{"formula": "Cd3ZnSe4", "sg": "I-42m", "xc": "r²SCAN+rVV10", "lattice thermal conductivity κa at 300 K from r2SCAN BTE calculations [W/m-K]": 4.83, "κL along b at 300 K (r2SCAN, phonon BTE) [W/m-K]": 4.83, "lattice thermal conductivity κL in the c direction at 300 K from the phonon BTE with the r2SCAN functional [W/m-K]": 4.44, "cutoff MFP giving half of the total lattice thermal conductivity at 300 K by the BTE with the r2SCAN meta-GGA [nm]": 129.7, "average LTC at 300 K excluding isotope scattering, from r2SCAN Boltzmann transport calculations [W/m-K]": 4.76, "proportion of heat-carrying phonon scattering due to four-phonon interactions in an r2SCAN BTE calculation at 300 K [%]": 26.0}
{"formula": "Cu2SiTe3", "sg": "Cc", "xc": "r²SCAN+rVV10", "lattice thermal conductivity κa at 300 K from r2SCAN BTE calculations [W/m-K]": 7.23, "κL along b at 300 K (r2SCAN, phonon BTE) [W/m-K]": 6.78, "lattice thermal conductivity κL in the c direction at 300 K from the phonon BTE with the r2SCAN functional [W/m-K]": 7.03, "cutoff MFP giving half of the total lattice thermal conductivity at 300 K by the BTE with the r2SCAN meta-GGA [nm]": 152.4, "average LTC at 300 K excluding isotope scattering, from r2SCAN Boltzmann transport calculations [W/m-K]": 7.10, "proportion of heat-carrying phonon scattering due to four-phonon interactions in an r2SCAN BTE calculation at 300 K [%]": 12.7}